propene adsorbed on α-cristobalite SiO2(101) with 4.9 single silanols per nm², adsorbed as the whole molecule, 0.61 per square nanometre; ωB97M-V//r2SCAN+rVV10 (remark: the same calculation in r2SCAN+rVV10 missed its lab check); adsorption energy, negative when adsorption is favourable -0.44 eV
gaseous Mo(allyl)3, name: tris(allyl)molybdenum; ωB97M-V without VV10//ωB97X-D3(BJ) (remark: not checked against measurements); mean static electronic polarisability 22.0 Å³
CH2OH(ads) → CH2(ads) + OH(ads) on TaSi2(10-12) with Si termination; rev-vdW-DF2 (remark: this method missed its lab check); activation barrier relative to the adsorbed reactant 0.77 eV
cubic Mo3Si (trimolybdenum silicide) (#223), off-center C on the Si site; r2SCAN + defect scattering theory (remark: not checked against measurements); specific residual resistivity (dilute limit) 6.23 μΩ cm per at.%
AlN (wurtzite), Hf content 6.25% of cation sites, compensating cation vacancies 2.08% of cation sites, (0001) film, -1% epitaxial strain, one Al44Hf3N48 SQS supercell; LDA (remark: not checked against measurements); lattice parameter a 3.091 angstrom; lattice constant c 4.997 angstrom
amorphous Si3N4 with 4.3 NH2/nm² and 4.3 NH/nm², band of the bend of NH bonded to two Si (the 2nd highest in wavenumber of 3 such; 3 modes per cell), A_cell = 1.2 nm²; GGA-PBEsol (remark: not checked against measurements; one small patch, and a learned potential made the glass); IR intensity per cell with the field normal to the surface 28 km/mol
the gas-phase reaction CoCl2(tmeda) + H2O → CoCl(OH)(tmeda) + HCl, tmeda: tetramethylethylenediamine; PBE0-D3(BJ) (remark: not checked against measurements); reaction enthalpy at 298 K 104.2 kJ/mol; reaction entropy change at 298 K, 1 bar 5 J/(mol K)
isolated Co⁰–Cs⁰ atom pair, lowest electronic state found, unrestricted calculation; scalar-relativistic r2SCAN; ⟨S²⟩ at 2.2 Å 2.07; ⟨S²⟩ at 2.4 Å 2.05
the reaction cyclo[CCCH2CH2CCHCHCH2]* → cyclo[CCCH2CHCCHCHCH2]* + H* on Rh(211); harmonic transition-state theory on r2SCAN+rVV10//rev-vdW-DF2 (remark: the same calculation in rev-vdW-DF2 missed its lab check on barriers; the slab's lower magnetic state isn't used); log10 of the forward rate constant in s⁻¹ at 200 °C 7.5; log10 of the forward rate constant in s⁻¹ at 300 °C 8.5; log10 of the forward rate constant in s⁻¹ at 400 °C 9.2; log10 of the reverse rate constant in s⁻¹ at 300 °C, per site at unit coverages 5.4
the gas-phase dissociative ionization e⁻ + NbH4 → NbH3⁺ + H + 2 e⁻; ωB97M-V//ωB97X-D3(BJ) (remark: not checked against measurements); thermochemical onset at 0 K 10.74 eV
a 5-layer stack of WS2 in AbA BaB AcA CbC BcB stacking, sites lettered from the bottom, anions in capitals; rev-vdW-DF2 (remark: not checked against measurements); electrostatic potential offset of layer 2 relative to layer 1 (averaged over each layer's atoms, layers labelled from the bottom) 8.4 mV; electrostatic potential offset of layer 3 relative to layer 2 (averaged over each layer's atoms, layers labelled from the bottom) -60.6 mV; electrostatic potential offset of layer 4 relative to layer 3 (averaged over each layer's atoms, layers labelled from the bottom) -61.3 mV; electrostatic potential offset of layer 5 relative to layer 4 (averaged over each layer's atoms, layers labelled from the bottom) -8.9 mV
an isolated pair of neutral Rh and Tl atoms, lowest electronic state found, relative to the separate atoms; scalar-relativistic CCSD(T) (remark: not checked against measurements; lacks spin-orbit coupling, which matters here); energy relative to the separated atoms at R = 1.8 Å 7.046 eV; energy relative to the separated atoms at R = 2 Å 1.148 eV; energy relative to the separated atoms at R = 2.2 Å -1.014 eV; energy relative to the separated atoms at R = 2.4 Å -1.899 eV
gaseous NbOF3⁻, doublet, anion of: trifluorooxoniobium; ωB97X-D3(BJ); niobium–oxygen distance 1.730 angstrom; shortest central atom–ligand distance d(Nb–F) 1.948 angstrom; longest Nb(center)–F(ligand) distance 1.975 angstrom; minimum F-Nb-F angle 93 °; maximum F–Nb–F valence angle 133 °; smallest F–Nb–O bond angle 105 °
bare Ru(0001), C atom (in CO; bonded to O, and to 3 Ru of the surface) of the adsorbed product of the step Ru(dmbd)(CO)3 → Ru(dmbd)(CO)2* + CO* (dmbd = 2,3-dimethylbutadiene), coverage 0.99 per nm²; PBEsol ΔSCF on r2SCAN+rVV10 geometries (remark: not checked against measurements; the product may have lower forms); C 1s core-level shift (CLS), vacuum-referenced by adding the adsorbate-free surface's work function, from the C with bonded neighbors O and Ru in gaseous Ru(dmbd)(CO)3 -2.67 eV
m-hafnium oxide, Mn-for-Hf substitution, M_tot = 4 μ_B at q = -1, M_tot = 5 μ_B at q = -2; r2SCAN + one-dimensional multiphonon theory with HSE06 coupling (remark: the host also self-traps holes; from an extrapolated curve; other routes probably dominate; such values missed their lab check badly, and real capture can be far faster); hole trapping cross-section at room temperature, direct multiphonon mechanism, trap charge -2 before capture 3.6e-18 cm²
wurtzite InN (P63mc), W on In's site; r2SCAN with HSE06 band edges (remark: a further charge may be stable; this method missed its lab check); maximum stable charge state 3 e; lowest stable charge state 0.00 e
perovskite KNbO3, (001) film at +1% biaxial strain, space group Amm2, pseudocubic axes a ≤ b; GGA-PBEsol (remark: the same calculation in r2SCAN+rVV10 missed its lab check; the cell is polar, so this may be a frozen ferroelectric's response; r2SCAN+rVV10 missed a lab check of how strain shifts anatase's soft mode); a-axis soft-mode frequency 243 1/cm; soft-mode frequency (E ∥ b) 243 1/cm; soft-mode wavenumber along c 77 1/cm; ratio of the soft-mode dielectric strength to the ionic permittivity along a 0.22; relative weight of the soft mode in the phonon part of the permittivity (E ∥ b) 0.22; Δε_soft/ε_ion along c 0.98
NiSi(111) slab with one B atom substituted at the Ni site 0.3 Å below its Ni/Si-terminated surface, axes chosen so that b < a < c; RPBE on rescaled rev-vdW-DF2 geometries (remark: the same calculation in rev-vdW-DF2 missed its lab check on pure metals); B_Ni defect formation energy with chemical potentials from gas-phase BH3 minus 3/2 H2 for B and the ferromagnetic elemental solid for Ni 1.20 eV; segregation energy relative to the equivalent site 4.0 Å below the surface (negative if this site is favored) -0.50 eV
the reaction MoO2I2* → MoO2I* + I* on Si-terminated hexagonal MoSi2(10-11); rev-vdW-DF2 (remark: this method puts whole depositions too far uphill; the surface itself rearranges); reaction energy for separately adsorbed reactants and products -0.55 eV
a-In–Ga–Zn–O with cation ratio In:Ga:Zn = 1:1:4, O atom (bonded to 2 Ga and 1 Zn; 2.90 Å from the defect) at an O vacancy holding one H (charge -1; as H on metal; the missing O was bonded to 1 In and 3 Zn; nearest metals Zn at 1.6 Å, Zn at 1.8 Å, In at 2.0 Å, Zn at 2.1 Å and Zn at 3.5 Å); LAK on r2SCAN geometries (remark: such values missed their lab check; a learned potential made the glass; it may ionize in a larger cell; metals trap two of the electrons, and in HSE06 such forms are almost never as stable as charge +1); ¹⁷O quadrupolar coupling constant C_Q 3.43 MHz
cubic Ge (germanium) (#227), Cu interstitial at the 90° Shockley partial dislocation, Burgers vector 1/6⟨112⟩, line along ⟨110⟩, glide plane (111), core structure: glide set, with the double-period reconstruction, one defect per 16.1 Å of line; HSE06 on r2SCAN geometries (remark: not checked against measurements; an electronic state is unsure); equilibrium charge state q at the dislocation core for EF = E_VBM + Eg/2 -1 e; most stable charge state in the bulk with the Fermi level at mid-gap 1 e; charge transition level ε(+1/-1) at the dislocation core, relative to the bulk VBM 0.38 eV
gas-phase dissociation GaF3(OMe2)⁺ (in loosely held pieces) → GaF3 + Me2O⁺; ωB97M-V//ωB97X-D3(BJ) (remark: not checked against measurements); D(0 K) 0.35 eV
amorphous InGaZnO4, Ga atom (bonded to 4 O; 3.52 Å from the defect) at an O vacancy (charge 0; the missing O was bonded to 1 Ga and 2 Zn; nearest metals Zn at 1.8 Å, Zn at 2.4 Å, Ga at 3.5 Å, Zn at 3.6 Å and Zn at 3.6 Å); LAK on r2SCAN geometries (remark: such values missed their lab check; a learned potential made the glass; it may ionize in a larger cell; includes a lasting rearrangement of the glass); gallium-71 quadrupolar coupling C_Q 8.2 MHz
a-In–Ga–Zn–O with cation ratio In:Ga:Zn = 1:1:2, Zn atom (bonded to 4 O at 1.92 to 2.01 Å), defect-free, melt-quenched sample 1; r2SCAN with semicore states (remark: such values missed their lab check; a learned potential made the glass); ⁶⁷Zn C_Q 20.2 MHz
reaction dmap* → CH3N(CH2)CH2CH(CH3)O* + H* on δ-Ni2Si(100), dmap: 1-dimethylamino-2-propoxide; non-spin-polarized r2SCAN+rVV10//rev-vdW-DF2 in VASP (remark: the same calculation in rev-vdW-DF2 missed its lab check; these minima needn't be the lowest); forward Eb with the local minimum just ahead of the TS on the path as initial state 1.084 eV; reverse barrier from the local minimum just after the transition state 0.274 eV
rutile TiO2 with 2 Dy for Ti and 1 O vacancy in 16 formula units, lowest arrangement found, stress-free, space group P1, the ideal rutile cell's axes a ≤ b; r2SCAN+rVV10 (remark: not checked against measurements; the rutile cell is partly reconstructed; the rutile cell can't hold a distortion that may lower it; undoped rutile TiO2 comes out much too soft; includes local shifts around the defects); average Ti polar off-centering along a 0.050 angstrom; average Ti polar off-centering along b 0.042 angstrom; average polar displacement of Ti along c 0.029 angstrom
isolated Cs⁰–Lu⁰ atom pair, lowest-lying electronic state obtained; scalar-relativistic r2SCAN; excitation energy from the lowest to the next electron configuration found at 0.45 Å 0.86 eV; excitation energy from the lowest to the next electron configuration found at 0.5 Å 0.14 eV; excitation energy from the lowest to the next electron configuration found at 0.6 Å 0.66 eV; excitation energy from the lowest to the next electron configuration found at 0.9 Å 0.96 eV; excitation energy from the lowest to the next electron configuration found at 1.2 Å 0.48 eV; excitation energy from the lowest to the next electron configuration found at 1.3 Å 0.19 eV
one Ga atom on suspended single-layer h-BN with a 21.8° tilt GB made of 5-7 rings, B-B bonded, adsorbed from above; r2SCAN+rVV10; q_Bader(Ga) 0.39 e; Hirshfeld magnetic moment of Ga 0.37 μ_B; total magnetic moment 1 μ_B; minimum Ga–N separation 2.51 angstrom; minimum Ga–B separation 2.52 angstrom
gaseous RhCp(CO)(OH2)⁻, doublet, in loosely held pieces, anion of: aqua(carbonyl)(cyclopentadienyl)rhodium; ωB97X-D3(BJ); Hirshfeld charge of the rhodium atom 0.06 e; Hirshfeld Nα − Nβ for the Rh atom 0.76
GaAs(110) with full OH coverage of the surface Ga sites and full H coverage of the surface As sites (one per site), reaction O-H* + Hf(NMe2)4 → O-Hf(NMe2)3* + HNMe2 (first ligand exchange), lateral cell area of 1.35 nm²; r2SCAN+rVV10 (remark: this method missed its lab check on barriers; a barrierless path may exist; a lower path may exist); Ea from the adsorbed state 0.05 eV; ETS relative to separated reactants -1.23 eV; ΔE‡_rev (adsorbed products) 0.84 eV; ΔE‡_overall, largest rise from any state to a subsequent one, desorption step included 0.69 eV
polar orthorhombic (Pca21) ZrO2 with La on 3.12% of the cation sites and F on 1.56% of the anion sites, stress-free, one quasi-random Zr31LaO63F cell; LDA (remark: not checked against measurements); lattice parameter a 5.228 angstrom; cell length b 5.038 angstrom; lattice constant c 5.054 angstrom
an O vacancy near the interface of HfO2/SiO2 on Si(110), 0.3 Å into the amorphous SiO2 from interface 1, the upper (110) face of Si against SiO2, total charge 0, reaction: Si-Si + H2 → Si-H + H-Si; r²SCAN (remark: one path at one site in one model; not checked against measurements); barrier for the forward reaction 1.17 eV; ETS − EFS 2.34 eV; EFS − EIS -1.17 eV